Simulation summary

| Compound | Case | Functional | Remark | Log10 of an upper bound on the high-pressure rate constant in s⁻¹ (200 °C) | Log10 of an upper bound on the high-pressure rate constant in s⁻¹ (300 °C) | Log10 of an upper bound on the high-pressure rate constant in s⁻¹ (400 °C) |
|---|---|---|---|---|---|---|
| the gas-phase reaction Fe(C6H6)(dmbd) → Fe(dmbd) + C6H6 | dmbd: 2,3-dimethylbutadiene | a collision-limit estimate on ωB97M-V//PBE0-D3(BJ) | not checked against measurements; unsure, as CCSD(T) disagrees | 0.7 | 4.1 | 6.6 |